Task: estimate the HSE06 result for gold at the magnesium position (Au_Mg) (site 2 of 2) in β-MoMgO4 (1 in 4).
Answer: substitution energy 7.97 eV

Experimentally, PdCaBN (P4/nmm) has a = 3.774, c = 7.609 Å (tetragonal).
Q: What does r²SCAN give for PdCaBN (P4/nmm)?
A: The lattice constant a is 3.751 Å and the lattice constant c is 7.647 Å.

Q: What does r²SCAN give for Mg3Au2Ag2 (R-3m)?
A: The energy of formation is -0.38 eV per atom.

Q: What does PBEsol give for hafnium at the neptunium position (Hf_Np) in C15 Ir2Np (1 in 8)?
A: The density of states within about 0.4 eV of the Fermi level is 1.981 states/eV per atom, the spin polarisation near the Fermi level is 58.57 %, the net spin moment of the cell is 21.99 μB and the largest spin moment on one atom is 3.099 μB.